DFT results

Compound  Symmetry  System  Functional  Remark  Result
Hf_ad on Al-terminated D0_22-Al₃Hf(001)  -  top atoms rearranged into the most stable geometry found in the bulk-terminated surface cell  RPBE  not checked against measurements; its lowest form is Hf on Al's site plus Al adatom  effective formation energy (stoichiometric bulk reference, 300 °C) 0.72 eV
zinc–indium neutral-atom pair in isolation  -  state: lowest found, energy reference: free atoms  scalar-relativistic LDA  not checked against measurements  E_int at R = 0.3 Å 9087.8 eV; E_int at R = 0.35 Å 6086.1 eV; E_int at R = 0.4 Å 4255.9 eV; E_int at R = 0.45 Å 3059.1 eV; E_int at R = 0.5 Å 2178.9 eV; E_int at R = 0.6 Å 1161.8 eV
second transition state in the aqueous oxidation of the Si-Si bond of Si(OH)3-SiH3 (a cluster model of silicon) by H2O2  -  1 further explicit water, etchant at 1 mol/L, multistep oxidation; at this point: Si-O forms, Si-Si breaks, O-O breaks and H transfer  ωB97M-V/SMD//B3LYP-D4  -  Wiberg bond index of the Si–Si bond to the leaving group 0.65; IAO-derived charge of the silicon center 1.62 e; charge of the departing Si atom in the intrinsic atomic orbital basis 0.30 e
gas-phase reaction [Y(OiPr)3]2 → 2 Y(OiPr)3  -  -  PBE0-D3(BJ)  not checked against measurements  dissociation enthalpy ΔH at 298 K 280.0 kJ/mol; reaction entropy at a temperature of 298 K and a pressure of 1 bar 266 J/(mol K)
Nb(OEt)5 adsorbed on α-cristobalite SiO2(101) with 4.9 single silanols per nm²  -  adsorbed as the whole molecule, 0.61 per square nanometre  r2SCAN+rVV10  -  q_ads (Bader, net) 0.04 e; shift in the local vacuum level above the surface upon adsorption -0.27 eV
unsupported 6-cation-layer ZrO₂ (101) slab cleaved from the tetragonal P42/nmc phase  -  indexed on a 3.6 × 3.6 × 5.2 Å cell, bare, doped with 1 Si for Zr per 45 Å² cell, dopants in the outermost cation layer  PBEsol on r2SCAN+rVV10 geometries  not checked against measurements  energy to dissolve Si, consuming low cristobalite and producing monoclinic ZrO₂ 0.704 eV per Si; change in vacuum-level discontinuity on dopant incorporation (surface near the dopants minus remote surface) 0.71 eV
gas-phase dissociative electron attachment e⁻ + SiH3(tBu) → SiH3⁻ + tBu  -  -  B2GP-PLYP-D3(BJ)//ωB97X-D3(BJ)  not checked against measurements  thermochemical reaction threshold ΔE(0 K) 2.05 eV
amorphous phase of In-Ga-Zn-O with 1:3:6 cation stoichiometry  -  Zn atom (neighbours O at 1.89, 1.90 and 1.98 Å; nearest metal Ga at 2.71 Å; 2.4 Å from the defect) at an O vacancy (charge +2; the missing O was bonded to 1 Ga and 3 Zn; nearest metals Zn at 1.9 Å, Zn at 2.4 Å, Ga at 2.8 Å, Zn at 3.0 Å and Zn at 3.1 Å)  r2SCAN meta-GGA  not checked against measurements; a learned potential made the glass; without the cell's charged background, about 0.2 eV higher per unit of positive charge; with the core hole its sign may differ  Zn 1s BE shift (initial state only) vs. mean Zn BE of the defect-free film 0.68 eV; Zn 1s binding energy shift in the initial-state approximation, relative to the same atom without the defect 0.79 eV
non-crystalline InGaZnO₄  -  O atom (bonded to 2 In, 1 Ga and 1 Zn; 3.26 Å from the defect) at an O vacancy (charge 0; the missing O was bonded to 1 Ga and 3 Zn; nearest metals Zn at 1.7 Å, Zn at 1.8 Å, Ga at 1.8 Å, Zn at 2.6 Å and In at 3.4 Å)  r2SCAN meta-GGA  such values missed their lab check; a learned potential made the glass; the sign means little, as η is near 1  ¹⁷O QCC (C_Q) -1.06 MHz; asymmetry ηQ of the quadrupole coupling tensor 0.92
platinum (111) surface, bare before adsorption, with 15.0 × 10¹⁴ Br atoms/cm² adsorbed  -  cell area 0.80 nm²  r2SCAN+rVV10  a rebuilt layer, which a real surface needn't reach; from a provisional projection; r2SCAN+rVV10's magnetism here may be an artefact  mean ICOHP of the intact Pt–Pt back bonds before modification, for surface Pt bonded to 1 Br of the added atoms -1.07 eV; avg. ICOHP (Pt–Pt back bonds, intact), after modification, surface Pt bound to 1 added Br -1.10 eV
rutile GeO2  P42/mnm  vacancy of Ge next to interstitial H, charge -3, atom: O with 1 H at 0.99 Å and 2 Ge at 1.88 to 1.89 Å, 1.0 Å from the defect  r2SCAN meta-GGA  -  ground-state Bader charge of O -1.32 e; defect-induced change in the Bader charge on oxygen -0.03 e
reaction Ru(C6H6)* → Ru(cyclo[CCHCHCHCHCH])* + H* on Ru(10-11)  -  -  rev-vdW-DF2  this method missed its lab check  activation energy (Ea) relative to the adsorbed reactant state 0.79 eV
gas-phase dissociation GeCp(OH)⁺ (rearranged) → GeCp + OH⁺  -  -  ωB97M-V//ωB97X-D3(BJ)  not checked against measurements  fragmentation energy at 0 K 9.13 eV
gaseous SnCl3(OiPr)⁺  -  doublet, cation of: trichloro(isopropoxo)tin  ωB97X-D3(BJ)  the ion is at best metastable  largest Cl–Sn–O bond angle 103 deg
(010)-oriented 180° domain boundary in polar orthorhombic Hf₀.₉₄₄Ti₀.₀₅₆O₂, space group Pca2_1  -  tetragonal distortion of equal sign in both domains, polar layers at the same height, 1 random configuration, cell size 216 sites  PBEsol on r2SCAN+rVV10 geometries  not checked against measurements  wall energy 352 mJ/m²; mean barrier for the wall to move one step, held flat (with oxygen staying in its cation tetrahedron) 73 mJ/m²
polar orthorhombic (Pca21) Hf0.5Zr0.5O2 with S on 3.12% of the anion sites  -  unstressed, disorder represented by a single Hf₁₆Zr₁₆O₆₂S₂ quasirandom cell  GGA-PBEsol  -  tr(ε^S)/3 (static, relative) 25.1; static dielectric constant along the long a axis at fixed strain 22.6; clamped static relative permittivity along b 27.2; ε33^S (static, polar axis c) 25.5
amorphous In-Ga-Zn oxide (In:Ga:Zn = 1:2:1)  -  O atom (neighbours Ga at 1.81 Å (which has 4 O), Zn at 1.95 Å (4 O), In at 2.28 Å (4 O); 3.19 Å from the defect) at an O vacancy (charge 0; the missing O was bonded to 1 In and 2 Ga; nearest metals Ga at 1.4 Å, In at 1.7 Å, Ga at 2.9 Å, Zn at 3.3 Å and Ga at 3.4 Å)  HSE06 ΔSCF on r2SCAN geometries  not checked against measurements; a learned potential made the glass  O 1s XPS binding energy shift vs. the mean over O atoms in the defect-free film -0.94 eV
gas-phase ion-pair formation e⁻ + SiF3(SMe) → SiF3⁻ + SMe⁺ + e⁻  -  -  r2SCAN-D4//ωB97X-D3(BJ)  not checked against measurements  thermochemical reaction threshold ΔE(0 K) 10.73 eV
fcc Cu symmetric tilt Σ5 (210)/[001] GB with Te solute  -  area per solute atom of 0.86 nm²  r2SCAN meta-GGA  not checked against measurements  free-surface segregation energy, ΔE_seg^FS, relative to substitutional solute in bulk Cu, for the lowest-energy site on either fracture surface (negative = segregation favored) -3.49 eV
Al(CH₃CH(CH₂)CH₃)2* + TiF₄* → Al(CH₃CH(CH₂)CH₃)2F* + TiF₃* on the Al-terminated γ-TiAl(110) surface  -  -  harmonic transition-state theory on RPBE//rev-vdW-DF2  may include the slab's own magnetism; no saddle was found on the path  log10(k_rev/s⁻¹) at 300 °C, per site at unit coverages 11.8
Si₃Ge (P-4m2) at a substitutional N doping level of 1.5×10²¹/cm³ (4.17% of Si positions)  -  ordered alloy, periodic array of neutral dopants, site beside 4 Si, at the undoped r2SCAN lattice, site symmetry m, no spin-orbit coupling  r2SCAN meta-GGA  not checked against measurements; another form is close in energy, and other methods may prefer it  proportion of the CBM wavefunction residing on N 0.1 %; CBM spin splitting (minority − majority) 0.021 eV
CHNH₂ on Si-terminated C54-TiSi₂(111)  -  -  rev-vdW-DF2  -  closest C(ads)–Si(surf) contact 1.81 Å; closest C(ads)–Ti(surf) contact 2.29 Å; closest N(ads)–Ti(surf) contact 2.27 Å; intra-adsorbate C–H bond length 1.09 Å; intra-adsorbate C–N bond length 1.42 Å; intra-adsorbate N–H bond length 1.02 Å
gaseous RhF(CO)2  -  name: dicarbonylfluororhodium  ωB97M-V without VV10//ωB97X-D3(BJ)  -  dipole moment 3.01 D
Y-doped polar orthorhombic ZrO₂ (Pca2₁) with Y on 6.25% of cation sites and charge-compensating vacancies on 1.56% of O sites  -  (001) film, -1% biaxial strain, Zr₃₀Y₂O₆₃ SQS cell, single domain, axis 1 = long axis, axis 3 ∥ P (fluorite reference)  r2SCAN+rVV10  not checked against measurements  elastic constant C11 392 GPa; elastic constant C22 379 GPa; elastic constant C33 385 GPa; elastic constant C23 134 GPa; elastic constant C13 126 GPa; elastic constant C12 171 GPa
AlN  P63mc  Mn on Al's site at the prismatic stacking fault on (11-20), with a shift of 1/2[1-101], charge -1  r2SCAN meta-GGA  -  Bader charge of Mn at the site nearest the fault plane 1.27 e; nearest-neighbor distance of Mn on the site nearest the fault plane 2.007 Å; Bader charge of Mn far from the fault 1.29 e; Mn nearest-neighbour distance far from the fault plane 2.054 Å
initially bare TiN(100), then modified (N replaced by O: 2.8 per nm²)  -  recoil ejection of O from the surface, O sitting 0.14 Å below the top atom, 5-fold coordinated to substrate Ti, one run after a 9.485 eV kick straight out along the normal, lateral cell area 0.71 nm², 0 K  r2SCAN molecular dynamics  -  maximum attractive force on the departing O atom 3.73 eV/Å; height gained by the oxygen atom at the force maximum 1.88 Å; polar emission angle as the O comes clear of the surface 9 deg; lateral KE of the ejected O as it comes clear 0.03 eV; kinetic energy Ek of the slab as the oxygen atom comes free of the surface 0.44 eV; largest slab-atom displacement at the moment the ejected O comes clear 0.18 Å
diamond (C)  -  substitutional Mg dopant, atoms exchanged with reservoirs of the pure elements  HSE06 hybrid DFT  not checked against measurements  energy of defect formation with the Fermi level at the gap centre 11.15 eV; energetically most favorable charge state, Fermi level halfway between VBM and CBM -1 e; formation energy in the +1 charge state with the Fermi level at the valence band maximum 10.37 eV; formation energy in the 0 charge state with the Fermi level at the valence band maximum 11.73 eV; formation energy in the -1 charge state with the Fermi level at the valence band maximum 13.80 eV; formation energy in the -2 charge state with the Fermi level at the valence band maximum 16.75 eV
a-HfO₂ with a surface OH coverage of 6.7 per nm²  -  reaction [C2H3O2]* + HfCp2Cl2 → Cl* + [C2H3O2]Hf(C5H5)2Cl* (HfCp2Cl2 = dichlorobis(cyclopentadienyl)hafnium) at a full inhibitor layer of acetic acid (bound by AcOH + OH* → C2H3O2* + H2O; 6.7 per nm²), supercell area of 1.19 nm²  r2SCAN+rVV10  an unconfirmed saddle; one patch of a glass that a learned potential made  d(Hf–O) of the reacting pair at the TS 2.89 Å; shorter of the two reacting Cl-Hf distances at the TS 2.49 Å; longer reacting Cl–Hf bond distance at the saddle point 3.14 Å
MoHF₂ + F channel of gas-phase MoHF₃ dissociation  -  -  r2SCAN-D4//ωB97X-D3(BJ)  not checked against measurements  bond strength (BDE, 0 K) 5.35 eV
amorphous phase of In-Ga-Zn-O with 5:1:6 cation stoichiometry  -  O atom (bonded to 2 In and 2 Zn at 1.97 to 2.18 Å), melt-quench model no. 2, without defects  r2SCAN with semicore states  such values missed their lab check; a learned potential made the glass  ¹⁷O QCC (C_Q) -1.49 MHz
Mo(110)/w-AlN(0001)/Mo(110) capacitor in short circuit  -  10 cation planes thick, bcc Mo strained to fit the film, abrupt single-domain model, at the interface that the polarization points toward  r2SCAN+rVV10  not checked against measurements  number of contacts from film Al to electrode Mo, normalized by interface area 21.6 per nm²; shortest contact distance between film Al and electrode Mo atoms 2.75 Å; average Al(film)–Mo(electrode) bond length 2.95 Å
bare Ru(0001) versus amorphous SiO2 with 4.1 OH per nm²  -  initial uptake of bis(2,4-dimethylpentadienyl)ruthenium after the inhibitor (dimethylamino)trimethylsilane (100 Pa; a layer with a one-molecule gap in each cell wherever it stays), precursor at 10 Pa  transition-state theory on r2SCAN+rVV10 (no better than guessing on published processes)  this method missed its lab check on sticking probabilities; first steps on ideal surfaces, not a film's selectivity; one patch of a glass that a learned potential made; the slab has a lower form; this approach missed its lab check on selectivity; uptake on Ru(0001) may be too high; uptake on SiO2 may be too high  log10(R_Ru(0001)/R_SiO₂) for uptake at 150 °C 13.5; log10(R_Ru(0001)/R_SiO₂) for uptake at 250 °C 11.9